DFT results

DFT-r2SCAN run on C₄MoNTi₄ [P6₃/mmc] finished: shear modulus = 209 GPa, Young's modulus = 507 GPa
r2SCAN+U run on ScV3O9 [C2/c] finished: volume = 16.5 Å³ per atom
G₀W₀@r2SCAN (with r2SCAN's spin-orbit coupling added) run on lithium niobite (LiNbO₂) finished: computed least direct gap by G0W0 with spin-orbit coupling = 2.38 eV, computed excess of the least direct gap over the band gap by G0W0 with spin-orbit coupling = 0.00 eV
the RPA on formation and cohesion (on r2SCAN's orbitals) run on BaCoF6 [R-3m] finished: cohesive energy by the RPA = 3.96 eV per atom
DFT-r2SCAN run on Sm2MnTiO6 [P21/c] finished: largest altermagnetic splitting = 0.12 eV, mean altermagnetic splitting = 0.048 eV, lead of the best altermagnetic order over the best other = -5.0 meV per magnetic atom
DFT-HSE06 run on Th3Bi2N2 [I4/mmm] finished: computed band gap = 0.00 eV
DFT-HSE06 run on LaO₄Y [Cm] finished: volume = 14.1 Å³ per atom
r2SCAN+U run on CuFNbO₃ [P1̄] finished: gain of a spin spiral over the lowest collinear order = 0.0 meV per magnetic atom, angle from collinear of the spiral's nearest spins that turn = 0.00 °, twist of the spin spiral = 0 ° per nm
G₀W₀@r2SCAN run on corundum-type Mg₄Nb₂O₉, gap: G0W0 finished: computed least direct gap by G0W0, before the exciton = 6.09 eV
DFT-r2SCAN run on scandium telluride (Sc₅Te₄) [I4/m], (210) facet finished: work function = 3.19 eV
r2SCAN+rVV10 run on (001) NbS₃-I surface [P1̄] finished: surface energy = 0.17 J/m²
r2SCAN+rVV10 run on AgSbTe [Pnma] finished: volume = 32.6 Å³ per atom
DFT-r2SCAN run on Hf-Ti-Mn-Co compound HfTi₂MnCo₈ [R3m], (101̄7) facet finished: surface energy = 2.58 J/m²
DFT-r2SCAN run on GeSeTh [I4/mmm] finished: bulk modulus = 94 GPa
the RPA on a reaction (on r2SCAN's orbitals) run on gold indium iodide (AuInI₄) [P2₁/m], reaction: release_I finished: energy to give off solid I by the RPA = -0.09 eV per I atom
the RPA on formation and cohesion (on r2SCAN's orbitals) run on titanium ruthenium arsenide (TiRuAs) [Ima2] finished: cohesive energy by the RPA = 5.42 eV per atom
derived from the RPA on the volume (on r2SCAN's orbitals) run on thorium aluminum carbide (Th₃Al₂C₂) [I4/mmm] finished: mass of Th per volume by the RPA = 7.84 g/cm³
DFT-r2SCAN run on BaCoO2 [P3121] finished: shear modulus = 31 GPa, Young's modulus = 83 GPa
r2SCAN+rVV10 run on tin sulfide (SnS₂) [R3̄m] finished: shear modulus = 23 GPa, Young's modulus = 57 GPa
DFT-r2SCAN run on Sc-Ti-Ga compound ScTi₂Ga₄ [I4/mmm], (110) facet finished: surface energy = 1.61 J/m²
DFT-HSE06 run on TiV3O9 [C2/m] finished: volume = 12.0 Å³ per atom
r2SCAN+rVV10 run on (041) As₄Se₄ surface [P2₁/c] finished: surface energy = 0.19 J/m²
DFT-r2SCAN run on lanthanum hafnium nitride (LaHf₃N₄) [P6₃/mmc] finished: magnetic moment = 0.00 μB per atom
diffusion Monte Carlo on cohesion (with LDA's fixed nodes) run on N₇NaP₄ [C2/c] finished: cohesive energy by diffusion Monte Carlo = 4.61 eV per atom
r2SCAN+rVV10 run on lithium thallium chloride (LiTlCl₄) [C2/m] finished: volume = 23.8 Å³ per atom
the RPA on the bulk modulus (on r2SCAN's orbitals) run on hexagonal O₃TiZn finished: bulk modulus by the RPA = 184 GPa
DFT-r2SCAN run on chromium manganese boride (CrMnB₂) [Amm2] finished: largest atomic moment = 2.35 μB, magnetisation = 0.00 T, size of the spin polarisation at Fermi level = 0.00 %, lead of parallel spins over the best other order = -28 meV per magnetic atom
DFT-r2SCAN run on Os-Ga compound OsGa₂ [Fddd], (111) facet finished: surface energy = 1.74 J/m²
DFT-r2SCAN run on PbMgO3 [R3c] finished: formation energy = -1.79 eV per atom
r2SCAN, for the best-conducting or the mean polarisation run on Cr3GaN [P-4m2], wavelength: 633, thickness: 10 (remark: above a zero of ε1 at 0.85 eV that is too damped to count) finished: energy of the lowest plasmon for the best-conducting or the mean polarisation = 15.12 eV
DFT-HSE06 run on Na2UO4 [Pbca] finished: computed least direct gap = 4.08 eV
r2SCAN+U run on paraelectric LiO₃Ta finished: computed least direct gap = 3.84 eV; vs expt.: LiO3Ta (R3c): smallest direct gap = 4.9 eV (298 K)